ScMg$_{2}$Ag (110) surface (space group F$\bar{4}$3m, #216), terminated by ScMg$_{2}$Ag over ScMg$_{2}$Ag by DFT-r2SCAN -> change in distance of the outermost Ag atoms from the slab midplane on relaxation -0.21 Å, change in distance of the outermost Sc atoms from the slab midplane on relaxation -0.14 Å
C40 NbSi$_{2}$ (space group P6$_{2}$22, #180), dilute As solute by DFT-r2SCAN (remark: it replaces Si) -> solution enthalpy at the solid solubility limit 0.66 eV, solute relaxation volume 2.1 Å³ per solute atom